DFT results

compound	space group	system	method	cell volume per atom [Å³ per atom]
Au2TeS	Cmc21	-	PET-OMAD-S (machine-learned potential)	23.8
CdZn$_2$SSe$_2$	Cm, #8	-	PBEsol	23.0
As4S3O	P1	+1.5% biaxial strain in the (001) plane	PET-OMAD-S+D3(BJ) (machine-learned potential)	19.6
RuPtAl$_2$	Pmmm, #47	-	HSE06	13.6